DFT results

Crystal & Space group & Case & Functional & Remark & Result & experimental value \\
\hline
As2Se3 & - & sheet & PBE0@PBE & - & calculated E$_{gap}$ 1.83 eV & - \\
orthorhombic BaSrF$_2$Cl$_2$ & No. 74 & -1% uniaxial strain along [010] & r²SCAN+D4 & - & m$_e$* 0.57 m_0 & - \\
CaF2-type NiSi$_2$ & - & - & DFT-PBEsol & - & lowest optical-branch frequency at the BZ center (negative for an imaginary mode) 310.3 cm⁻¹ & - \\
hexagonal Y$_5$Pb$_3$ & No. 193 & +3% biaxial strain in the (10-10) plane & DFT-r2SCAN & - & volume per atom 30.7 Å^3/atom & - \\
CoO$_2$ & - & 2D sheet, +1.6% uniaxial strain in its plane, at right angles to a shortest lattice vector & DFT-r2SCAN & doubtful: the cells may be in different spin or electronic states, so their differences needn't come from the stated change & largest single-site spin moment (m$_{max}$) 0.948 μ_B & - \\
trigonal ZnS & No. 156 & +1.6% uniaxial strain along [1-100] & Stillinger-Weber (force field) & - & energy relative to the unstrained structure 0.921 meV atom⁻¹; uniaxial stress (tension positive) 0.940 GPa & - \\
orthorhombic perovskite BaTiO$_3$ & - & at 3 GPa & DFT-HSE06 & - & calculated E$_{gap}$ 3.66 eV & BaTiO3 (phase not stated) at ambient pressure: band gap = 3.41 eV (polycrystal, thermal gap extrapolated to 0 K from high-temperature redox enthalpies, high-temperature equilibrium conductivity) \\
NaMgNdHg & F-43m & - & MS2 & not the ground state & volume per atom 26.7 Å^3/atom & - \\
1T-HfSe$_2$ & - & -4.5% biaxial strain in the (0001) plane & optB86b-vdW & - & lowest optical-branch frequency at the BZ center (negative for an imaginary mode) 111.0 cm⁻¹ & - \\
Ga3AlPBi3 & Cm & - & DFT-PBEsol & doubtful: it includes the strain energy of another functional's geometry & formation enthalpy -0.01 eV atom⁻¹ & - \\
rhombohedral BaCd$_2$V$_2$O$_8$ & No. 148 & - & PBE+U & - & volume per atom 14.7 Å^3/atom & - \\
cubic Ag$_2$Se & No. 225 & - & DFT-r2SCAN & - & calculated E$_{gap}$ 0.00 eV & Ag2Se (β): band gap = 0.07 eV \\
monoclinic Nb$_8$As$_3$P$_5$ & No. 8 & +3% biaxial strain in the (001) plane & r²SCAN+rVV10 & - & calculated E$_{gap}$ 0.00 eV & - \\
monoclinic Sn$_2$S$_3$Se & No. 8 & - & PBE+D3(BJ) & - & shortest bond length from Se to its first coordination sphere 2.694 Å; largest Se–ligand distance in the first coordination shell 2.696 Å & - \\
Ge2Si & C2/m & - & GW (G0W0 from PBEsol) & - & calculated lowest direct band-gap energy E$_{dir}$ 1.423 eV & - \\
orthorhombic Ga$_2$TeS & No. 46 & - & DFT-PBE & - & lattice parameter a 6.343 Å; b 7.594 Å; c lattice constant 8.784 Å; density 4.696 g/cm3; mean nearest-neighbor separation 2.615 Å & - \\